DFT results

Task: estimate the PBE result for GeSi3O8 (space group P312, No. 149) (P312 order with 50% unlike pairs) (remark: doubtful: it includes the strain energy of another functional's geometry).
Answer: relative energy E_rel (reference: P3 ordering) 0.072 meV/atom